First-principles data

compound & space group & theory & result & observed \\
\hline
Ti2HfSe6 & R-3, #148 & r2SCAN+D3(BJ) & theoretical density 6.007 g/cc; mean NN distance 2.571 Å; length of lattice vector a 6.261 Å; cell length c 18.27 Å; average Hf-site bond length (6 nearest neighbors) 2.641 Å & - \\
rutile-type SiO2 & - & r2SCAN & theoretical density 4.266 g/cc; mean NN distance 1.762 Å; length of lattice vector a 4.183 Å; cell length c 2.673 Å; average Si-site bond length (6 nearest neighbors) 1.778 Å & density 4.28 g/cm³ (stishovite, calculated from X-ray cell), a = 4.18, c = 2.668 Å (stishovite) \\
Li3POSe3 & Cm, #8 & HSE06 & theoretical density 3.245 g/cc; mean NN distance 1.967 Å; length of lattice vector a 8.251 Å; lattice parameter b 8.163 Å; cell length c 6.103 Å; β (conventional cell) 130.7 ° & - \\
Zn2AgMg & P4/mmm, #123 & r2SCAN & theoretical density 6.749 g/cc; mean NN distance 2.789 Å; length of lattice vector a 3.944 Å; cell length c 4.158 Å; average Ag-site bond length (12 nearest neighbors) 2.840 Å & - \\
Ba4SbI4Cl & Immm, #71 & r2SCAN & theoretical density 4.348 g/cc; mean NN distance 3.424 Å; length of lattice vector a 4.983 Å; lattice parameter b 9.144 Å; cell length c 20.35 Å; average distance d_avg from I to the 3 nearest atoms 3.489 Å & - \\
TlInCl4Br2 & P1 & HSE06+D3 & theoretical density 4.253 g/cc; mean NN distance 2.578 Å; length of lattice vector a 6.681 Å; lattice parameter b 6.604 Å; cell length c 6.661 Å; average distance d_avg from Tl to the 6 nearest atoms 2.652 Å & - \\
In3Hg2CdSb3Te3 & Cm, #8 & r2SCAN & theoretical density 6.284 g/cc; mean NN distance 2.802 Å; length of lattice vector a 8.033 Å; lattice parameter b 13.91 Å; cell length c 8.052 Å; β (conventional cell) 109.4 ° & - \\
GaAl2As3 & R3, #146 & r2SCAN & theoretical density 4.220 g/cc; mean NN distance 2.455 Å; length of lattice vector a 6.931 Å; cell length c 19.77 Å; average As-site bond length (4 nearest neighbors) 2.458 Å & - \\
Fr2CdTe2 & Ibam & r2SCAN & theoretical density 5.596 g/cc; mean NN distance 3.314 Å; length of lattice vector a 8.128 Å; lattice parameter b 15.78 Å; cell length c 7.532 Å; average Cd-site bond length (4 nearest neighbors) 2.889 Å & - \\
MoLaN3 & Ama2, #40 & r2SCAN & theoretical density 5.651 g/cc; mean NN distance 1.980 Å; length of lattice vector a 3.956 Å; lattice parameter b 14.32 Å; cell length c 5.746 Å; average La-site bond length (6 nearest neighbors) 2.542 Å & - \\
TaNb3 & P4/nmm & r2SCAN & theoretical density 10.59 g/cc; mean NN distance 2.854 Å; length of lattice vector a 3.302 Å; cell length c 13.22 Å; mean distance between the Nb site and its first-shell neighbors 2.948 Å & - \\
WGe2 & I4/mmm, #139 & r2SCAN & theoretical density 12.10 g/cc; mean NN distance 2.670 Å; length of lattice vector a 3.323 Å; cell length c 8.181 Å; average W-site bond length (10 nearest neighbors) 2.712 Å & density 12.1 g/cm³ (MoSi2 type, X-ray density, Ge-rich limit of homogeneity range, X-ray powder diffraction), a = 3.337, c = 8.276 Å (MoSi2 type, W-rich limit of homogeneity range, quenched from 77 kbar synthesis, X-ray powder diffraction) \\